* Al3 Ru2 (space group No. 139), magnesium diffusion by exchange with a vacancy, substitutional on the Ru site, paired with V_Ru: DFT-r2SCAN magnetic moment of Mg (at the transition state) 0 μB, relaxation volume (at the transition state) 11.5 Å³, shortest Mg-Al distance (at the transition state) 2.67 Å, shortest Mg-Ru distance (at the transition state) 2.95 Å